Computed values

* BeCdSn<sub>2</sub>Sb<sub>3</sub>As (Cm): DFT-LDA (remark: doubtful: it includes the strain energy of another functional's geometry) energy of mixing from BeCdSn2As4 and BeCdSn2Sb4 in the I-42m structure 8.910 meV/atom